formula  space group  method  ΔE_mix vs. R-3m Sn2SbCl and R-3m Sn2SbBr [meV per atom]
Sn8Sb4BrCl3  R-3m  LDA  3.062